cubic Mo [#229], P–vacancy complex, P next to 14 Mo | DFT-r2SCAN | shortest phosphorus-molybdenum distance 2.72 angstrom | off-center displacement of P from the vacancy at the nearest ideal Mo site 0.00 angstrom